{"formula": "H/Si(001)-(2×1) with ε∥ = +1.5%", "case": "reaction Si2H6(g) + H* → SiH3* + SiH4(g) (exchange with a surface group; the molecule's Si atom gives one of its own H atoms to the leaving group, and takes the surface's) at a surface Si atom, 2.44 nm² cell", "xc": "transition-state theory on RPBE//r2SCAN+rVV10", "remark": "not checked against measurements", "log10 of the reaction rate per free site in s⁻¹ from the gas at 1 Torr and 400 °C": -12.7, "log10 of the reaction rate per free site in s⁻¹ from the gas at 1 Torr and 600 °C": -9.1, "log10 of the reaction rate per free site in s⁻¹ from the gas at 1 Torr and 800 °C": -6.9, "log10 of the reaction rate per free site in s⁻¹ from the gas at 1 Torr and 1000 °C": -5.3}
{"formula": "α-cristobalite SiO2(101) with 4.9 Q3 silanols (single Si-OH) per nm²", "case": "reaction Hf-O-H* + GaMe3 → Hf-O-GaMe2* + CH4 (next cycle's ligand exchange; following O-H* + HfCl4 → O-HfCl3* + HCl and then O-HfCl3* + H2O → O-HfCl2(OH)* + HCl and then O-HfCl2(OH)* + H2O → O-HfCl(OH)2* + HCl and then O-HfCl(OH)2* + H2O → O-Hf(OH)3* + HCl; the grafted Hf is bonded to one O and one OH of the surface), 1.63 nm² cell", "xc": "transition-state theory on HSE06-D3(BJ)//r2SCAN+rVV10", "remark": "r2SCAN+rVV10 missed its lab check on barriers", "log10 of the reaction rate per free site in s⁻¹ from the gas at 1 Torr and 100 °C": 0.5, "log10 of the reaction rate per free site in s⁻¹ from the gas at 1 Torr and 200 °C": 0.3, "log10 of the reaction rate per free site in s⁻¹ from the gas at 1 Torr and 300 °C": 0.1, "log10 of the reaction rate per free site in s⁻¹ from the gas at 1 Torr and 400 °C": 0.0, "base-10 logarithm of the rate constant (s⁻¹) at 100 °C, with the adsorbed state as the initial state": 2.4, "base-10 logarithm of the rate constant (s⁻¹) at 200 °C, with the adsorbed state as the initial state": 4.5}